crystal; space group; theory; result
cubic TiFe4Ir; #216; r²SCAN; "magnetic polarization J 1.54 T; spin polarization ratio at the Fermi level -59 %"
monoclinic MnH2Se2; #12; r2SCAN+rVV10; "interband absorption onset energy 0.66 eV; absorptance averaged over the solar spectrum in the opaque limit 63 %; visible light transmission (VLT) through a 10 nm film 48 %; width of the photon-energy range with hyperbolic dispersion 0.00 eV; absorptive part ε_2 of the interband dielectric function averaged from 800 to 2500 nm 8.7"
ZrNi4P2; P42/mnm; r²SCAN; "⟨V_Bader⟩(Zr) 12.8 Å3; ⟨V_Bader⟩(Ni) 10.7 Å3; ⟨V_Bader⟩(P) 14.5 Å3"
rhombohedral CrV6Sb3O24; #146; r2SCAN+U; mean atomic volume 15.6 Å^3/atom
La2ScSbO7; Imma; r²SCAN; "average Bader charge of La 2.16 e; average Bader charge of Sc 2.14 e; average Bader charge of Sb 3.06 e; average Bader charge of O -1.36 e"
monoclinic Y2PtSn; #11; r²SCAN; "Y 4d electron count per atom (filled states) 1.9; barycentre of the filled part of the Y 4d band referenced to the Fermi energy -2.37 eV; Pt 5d electron count per atom (filled states) 9.0; barycentre of the filled part of the Pt 5d band referenced to the Fermi energy -3.51 eV; Sn 5s electron count per atom (filled states) 1.4; barycentre of the filled part of the Sn 5s band referenced to the Fermi energy -7.60 eV"
rhombohedral Mn3WO6; #146; r2SCAN+U; "Mn 3d electron count per atom (filled states) 5.2; DOS-weighted average of E − E_VBM over occupied Mn 3d states -2.38 eV; W 5d electron count per atom (filled states) 3.0; DOS-weighted average of E − E_VBM over occupied W 5d states -5.64 eV; O 2p electron count per atom (filled states) 5.1; DOS-weighted average of E − E_VBM over occupied O 2p states -3.90 eV"
tetragonal LaFe2GeSi; #107; r²SCAN; "V_zz(La) -2.71 ×10²¹ V/m²; electric field gradient asymmetry η at the lanthanum nucleus 0.00; magnitude of the La quadrupole coupling constant 13.5 MHz; highest zero-field quadrupole resonance frequency of the La nuclei 2.90 MHz; V_zz(Fe) -1.81 ×10²¹ V/m²; electric field gradient asymmetry η at the iron nucleus 0.82"
orthorhombic SrLaCuS3; #62; r²SCAN; "shear elastic modulus 37.5 GPa; elastic modulus 95.1 GPa; negative ratio of transverse to axial strain 0.27; density ρ 4.77 g cm⁻³; bulk modulus B 68.2 GPa; universal anisotropy index A^U 0.16"
Co3Ni4Pt4; Immm; r²SCAN; "resistivity × MFP, worst axis 13.0 ×10⁻¹⁶ Ω m²; degree of transport spin polarisation 53 %"
orthorhombic V4WRu; #65; r²SCAN; "d_NN(V–V) 2.59 Å; d_NN(V–Ru) 2.60 Å; d_NN(V–W) 2.60 Å"
monoclinic Cm(CN2)Cl; #11; r²SCAN; "d_NN(C–N) 1.21 Å; d_NN(Cm–N) 2.48 Å; d_NN(Cm–Cl) 2.94 Å"
tetragonal Pd3PtCu12; #123; r²SCAN; "partial DOS of Pd 4d states at E_F per eV and Pd atom 0.17; partial DOS of Pt 5d states at E_F per eV and Pt atom 0.26; partial DOS of Cu 3d states at E_F per eV and Cu atom 0.18"
rhombohedral Sc4NiPt2; #166; r²SCAN; "interband ε_2 at 3 eV 9.3; interband ε_2 at 5 eV 9.1"
trigonal YFeSbO6; #149; r2SCAN+U; "depth of the opposite-spin VBM below the overall VBM 0.59 eV; onset of opposite-spin states above the bottom of the conduction band 1.30 eV"
triclinic C8H14CoO12; #2; r2SCAN+U+rVV10; "convex hull distance ΔE_hull 120 meV/atom; density ρ 2.01 g cm⁻³"
rhombohedral Pd6PtSn12; #148; r²SCAN; density of states at the Fermi energy 0.37 per eV per atom
orthorhombic BaGa2Se4; #66; r2SCAN+rVV10; energy separation between the two highest valence bands 0.00 eV
tetragonal ZrCu2Ge2; #139; r²SCAN; calculated bandgap energy 0.00 eV
rhombohedral SrNiPdGa; #160; r²SCAN; "d_NN(Ni–Ga) 2.48 Å; d_NN(Pd–Ga) 2.52 Å; d_NN(Sr–Ni) 3.01 Å"
orthorhombic Ti12CoGa3; #25; r²SCAN; net magnetic moment μ 0.00 Bohr magnetons per atom
MgZnAl2; I-4m2; r²SCAN; resistivity × MFP, worst axis 7.42 ×10⁻¹⁶ Ω m²
rhombohedral CrMn4Co10Ge5; #166; r²SCAN; "d_NN(Co–Ge) 2.45 Å; d_NN(Cr–Co) 2.46 Å; d_NN(Mn–Co) 2.46 Å"
hexagonal Zr6MnBi2; #189; r²SCAN; "shear elastic modulus 51.4 GPa; elastic modulus 132 GPa; negative ratio of transverse to axial strain 0.28; density ρ 8.30 g cm⁻³; bulk modulus B 97.1 GPa; universal anisotropy index A^U 0.48"
monoclinic La2AgAl2; #12; r²SCAN; "intensity reflection coefficient at 450 nm 61 %; intensity reflection coefficient at 550 nm 62 %; intensity reflection coefficient at 633 nm 61 %; intensity reflection coefficient at 650 nm 61 %"
monoclinic AuSbSe; #6; r²SCAN; density of states at the Fermi energy 0.31 per eV per atom
monoclinic K3NaTh2O6; #15; r²SCAN; "elastic modulus c11 129 GPa; elastic modulus c12 61.1 GPa; elastic modulus c13 25.8 GPa; elastic modulus c22 128 GPa; elastic modulus c23 25.4 GPa; elastic modulus c33 102 GPa"
monoclinic C16H16Au2Cl4CuN10; #12; r2SCAN+rVV10; "d_NN(C–H) 1.08 Å; d_NN(C–N) 1.15 Å; d_NN(Cu–N) 1.97 Å; d_NN(Au–C) 1.98 Å; d_NN(Au–Cl) 2.30 Å"
tetragonal ScCo4Sn6; #121; r²SCAN; E_f -0.08 eV/atom
C10H2F4; P21/c; r2SCAN+rVV10; "electron effective mass along c 1.5 m0; effective mass of electrons along the crystallographic b axis 34 m0; electron effective mass perpendicular to the bc plane 41 m0"
monoclinic C10H6Br2Cl2CuI2N2; #15; r2SCAN+rVV10; mean atomic volume 15.9 Å^3/atom
hexagonal Ni2Mo3O8; #186; r2SCAN+U; "shear elastic modulus 62.0 GPa; elastic modulus 168 GPa; negative ratio of transverse to axial strain 0.35; density ρ 6.23 g cm⁻³; bulk modulus B 188 GPa; universal anisotropy index A^U 2.4"